{"compound": "RbAgAl2I8", "space_group": "P-3", "method": "r2SCAN+rVV10", "mean Bader charge (Rb) [e]": 0.88, "mean Bader charge (Ag) [e]": 0.42, "mean Bader charge (Al) [e]": 2.18, "mean Bader charge (I) [e]": -0.71}
{"compound": "ZrPdZn", "space_group": "P-62m", "method": "r2SCAN meta-GGA", "plasma frequency [eV]": 3.39, "rms Fermi velocity [×10⁵ m/s]": 3.60, "resistivity times mean free path [×10⁻¹⁶ Ω m²]": 16.4, "lowest plasma frequency [eV]": 2.68, "highest plasma frequency [eV]": 4.49, "resistivity times mean free path along best axis [×10⁻¹⁶ Ω m²]": 10.2}
{"compound": "AgBiMnCl6", "space_group": "P-31c", "method": "HSE06 hybrid DFT", "sizes of the largest moments within atomic spheres (Mn) [μB]": 4.50}
{"compound": "Cs3EuF6", "space_group": "R-3m", "system": "europium-151 Mössbauer spectra", "method": "r2SCAN meta-GGA", "isomer shift against EuF3 (Eu) [mm/s]": 2.3}
{"compound": "ScRu2Ga", "space_group": "P4/mmm", "method": "r2SCAN meta-GGA", "colour CIELAB (L*)": 72, "colour CIELAB (a*)": 1, "colour CIELAB (b*)": 1, "colour CIELAB (C*)": 1}
{"compound": "BaMg3Ni", "space_group": "Pm-3m", "method": "r2SCAN meta-GGA", "absorption of a small sphere in water (400 to 700 nm) [μm²/μm³]": 16, "absorption of a small sphere in water (700 to 1350 nm) [μm²/μm³]": 8.6}
{"compound": "YCuZn", "space_group": "C2/m", "method": "r2SCAN meta-GGA", "shear modulus [GPa]": 26.0, "Young's modulus [GPa]": 70.7, "Poisson ratio": 0.36, "density [g/cm³]": 6.51, "hydrostatic bulk modulus [GPa]": 81.7, "universal anisotropy index": 1.9}
{"compound": "Sc3Ir4Ga", "space_group": "R-3m", "method": "r2SCAN meta-GGA", "plasmonic quality −ε1/ε2 at 633 nm": 0.15, "sunlight absorbed by an opaque piece [%]": 41, "daylight through a 10 nm film [%]": 30, "width of hyperbolic range [eV]": 0.00, "mean interband ε2 from 800 to 2500 nm": 66}
{"compound": "Sc4O", "space_group": "Cmce", "method": "r2SCAN meta-GGA", "mean Bader basin volume (Sc) [Å³]": 21.1, "mean Bader basin volume (O) [Å³]": 12.4}
{"compound": "ZrRhIrAl", "space_group": "F-43m", "method": "r2SCAN meta-GGA", "sizes of spin moments (with spin-orbit coupling, Rh) [μB]": 0.34, "sizes of spin moments (with spin-orbit coupling, Ir) [μB]": 0.17, "net spin moment (with spin-orbit coupling) [μB per formula unit]": 0.53}
{"compound": "MoO(HSO4)(SO4)", "space_group": "P2_1/c", "method": "r2SCAN+U+rVV10", "largest spin moment within a sphere [μB]": 0.42, "best other order less best altermagnet [meV per magnetic atom]": -0.1}
{"compound": "Mn5S8", "space_group": "C2/m", "method": "r2SCAN meta-GGA", "formation energy [eV/atom]": -0.85}